Calculated properties

DFT-PBE gives a substitutional N impurity at the Se site in ordered PbS$_{0.5}$Se$_{0.5}$ (Pmmn) (1/8 substitution) a lattice parameter a of 4.277 angstrom, a lattice parameter b of 6.056 angstrom, a lattice parameter c of 8.647 angstrom, a mean dopant–neighbour distance over the 6 closest atoms of 2.850 angstrom and a lattice volume change on a per-atom basis of -2.192 %.
DFT-PBE gives Cl substituting for O (next to 4 Be) in Be3CuO4 (Amm2) (1 in 16) a lattice parameter a of 2.793 angstrom, a lattice parameter b of 6.772 angstrom, a lattice parameter c of 7.531 angstrom, a mean dopant–neighbour distance over the 4 closest atoms of 2.170 angstrom and a lattice volume change on a per-atom basis of 5.219 %.
DFT-r2SCAN predicts that a substitutional Pb impurity at the In site (site 3 of 3) in ordered InP$_{0.6}$As$_{0.4}$ (Cm) (1/15 substitution) has a lattice parameter a of 7.365 angstrom, a lattice parameter b of 21.25 angstrom, a lattice parameter c of 4.262 angstrom, a mean dopant–neighbour distance over the 4 closest atoms of 2.748 angstrom and a lattice volume change on a per-atom basis of 1.680 %.
DFT-r2SCAN predicts that tetragonal Mn$_{2}$Sb (P4/nmm) (remark: not the ground state) has a lattice parameter a of 4.038 angstrom and a lattice parameter c of 6.792 angstrom. In experiments on it, a = 4.086, c = 6.57 Å (Cu2Sb type).
DFT-PBEsol gives P substituting for C in TiTaC2 (R-3m) (1 in 14) a lattice parameter a of 3.128 angstrom, a lattice parameter c of 15.27 angstrom, a mean dopant–neighbour distance over the 6 closest atoms of 2.358 angstrom and a lattice volume change on a per-atom basis of 3.281 %.
DFT-r2SCAN predicts that a substitutional Si impurity at the In site (next to 3 As and 1 P) in CuPt-ordered InP$_{0.5}$As$_{0.5}$ (R3m) (1/14 substitution) has a lattice parameter a of 4.218 angstrom, a lattice parameter c of 20.84 angstrom, a mean dopant–neighbour distance over the 4 closest atoms of 2.370 angstrom and a lattice volume change on a per-atom basis of -1.075 %.
DFT-PBEsol gives Li4ZrO4 (Cmcm) a lattice parameter a of 8.166 angstrom, a lattice parameter b of 7.315 angstrom and a lattice parameter c of 6.381 angstrom.
DFT-PBEsol gives a substitutional Cd impurity at the In site in indium gallium aluminum phosphide InGaAlP$_{3}$ (P3m1) (1/4 substitution) a lattice parameter a of 3.929 angstrom, a lattice parameter c of 9.777 angstrom, a mean dopant–neighbour distance over the 4 closest atoms of 2.498 angstrom and a lattice volume change on a per-atom basis of -0.594 %.
PBE+D3(BJ) predicts that a substitutional In impurity at the Mo site (site 1 of 2) in 1T'-MoTe$_{2}$ (dopant: In, 12.5%) has a lattice parameter a of 6.380 angstrom, a lattice parameter b of 3.525 angstrom, a lattice parameter c of 13.31 angstrom, a mean dopant–neighbour distance over the 8 closest atoms of 2.973 angstrom and a lattice volume change on a per-atom basis of 2.480 %.
DFT-r2SCAN predicts that GeTiO$_{4}$ (P$\bar{4}$2$_{1}$m) has a lattice parameter a of 4.496 angstrom, a lattice parameter c of 5.884 angstrom, a density ρ of 5.152 g/cc, a ⟨d$_{NN}$⟩ of 1.903 angstrom and a shortest nearest-neighbor distance of 1.888 angstrom.
DFT-PBEsol predicts that MgZn4Te5 (Cm) has a lattice parameter a of 7.503 angstrom, a lattice parameter b of 4.332 angstrom and a lattice parameter c of 17.98 angstrom.
DFT-PBEsol predicts that a substitutional Zr impurity at the Ta site (site 1 of 2) in sodium lithium tantalum oxide NaLiTa$_{2}$O$_{6}$ (R3) (1/8 substitution) has a lattice parameter a of 5.364 angstrom, a lattice parameter c of 13.83 angstrom, a mean dopant–neighbour distance over the 6 closest atoms of 2.073 angstrom and a lattice volume change on a per-atom basis of 1.412 %.
DFT-PBEsol gives a substitutional Al impurity at the Cd site in cadmium tin oxide CdSnO$_{3}$ (R32) (1/6 substitution) a lattice parameter a of 5.503 angstrom, a lattice parameter c of 14.44 angstrom, a mean dopant–neighbour distance over the 6 closest atoms of 2.017 angstrom and a lattice volume change on a per-atom basis of -2.630 %.
DFT-PBEsol predicts that the hafnium molybdenum nitride HfMoN$_{2}$ (P$\bar{6}$m2) has a lattice parameter a of 2.975 angstrom and a lattice parameter c of 5.514 angstrom.
rev-vdW-DF2 gives a (110)-oriented slab of tin lead sulfide SnPbS$_{2}$ (roughly 12 Å in thickness, corresponding to a {100} face of the cubic parent) a lattice parameter a of 5.815 angstrom, a lattice parameter b of 5.821 angstrom, a ⟨d$_{NN}$⟩ of 2.682 angstrom and a thickness d from the bottommost to the topmost atom of 9.033 angstrom.
DFT-PBEsol predicts that a substitutional Al impurity at the Zn site in ordered Mg$_{0.5}$Zn$_{0.5}$O (Amm2) (-0.5% equibiaxial strain parallel to (10$\bar{1}$0), Al doping level 25%) has a lattice parameter a of 4.260 angstrom, a lattice parameter b of 3.458 angstrom, a lattice parameter c of 6.065 angstrom, a mean dopant–neighbour distance over the 5 closest atoms of 1.893 angstrom and a lattice volume change on a per-atom basis of 0.151 %.
DFT-PBEsol gives a (11-20) film of Hg2Zn3S5 (about 8 Å thick (on the ordered crystal's own axes)) a lattice parameter a of 6.770 angstrom, a lattice parameter b of 16.42 angstrom, a ⟨d$_{NN}$⟩ of 2.331 angstrom and a thickness d from the bottommost to the topmost atom of 6.751 angstrom.
DFT-PBEsol predicts that Mo$_{3}$MnAl$_{2}$ intermetallic (P4mm) has a lattice parameter a of 3.092 angstrom, a lattice parameter c of 8.955 angstrom, a density ρ of 7.693 g/cc, a ⟨d$_{NN}$⟩ of 2.591 angstrom and an average distance between Mn and its 14 nearest neighbours of 2.787 angstrom.
DFT-PBEsol gives CoAgCu (P3m1) (remark: not the ground state) a lattice parameter a of 2.638 angstrom and a lattice parameter c of 6.467 angstrom.
DFT-PBEsol predicts that Ta substituting for Pb (site 2 of 2) in LiBiPb2O6 (R3) (1 in 6) has a lattice parameter a of 5.726 angstrom, a lattice parameter c of 14.76 angstrom, a mean dopant–neighbour distance over the 6 closest atoms of 2.014 angstrom and a lattice volume change on a per-atom basis of -0.003 %.
DFT-PBE predicts that the titanium phosphide Ti$_{2}$P (P$\bar{6}$2m) has a lattice parameter a of 6.621 angstrom and a lattice parameter c of 3.507 angstrom. As measured, it has a = 6.715, c = 3.462 Å (Fe2P type).
DFT (LDA) gives a substitutional In impurity at the Al site in titanium aluminum carbide Ti$_{5}$Al$_{2}$C$_{3}$ (R$\bar{3}$m) (dopant: In, 16.7%) a lattice parameter a of 3.031 angstrom, a lattice parameter c of 48.00 angstrom, a mean dopant–neighbour distance over the 12 closest atoms of 2.965 angstrom and a lattice volume change on a per-atom basis of 1.065 %.
DFT-PBE gives GeSi$_{2}$ (Pm) a lattice parameter a of 6.811 angstrom, a lattice parameter b of 3.938 angstrom, a lattice parameter c of 9.637 angstrom and a conventional-cell β of 90.00 deg.
DFT-r2SCAN gives a substitutional In impurity at the Sb site in barium platinum antimonide BaPtSb (P$\bar{6}$m2) (1/8 substitution) a lattice parameter a of 4.581 angstrom, a lattice parameter c of 4.929 angstrom, a mean dopant–neighbour distance over the 3 closest atoms of 2.660 angstrom and a lattice volume change on a per-atom basis of 0.080 %.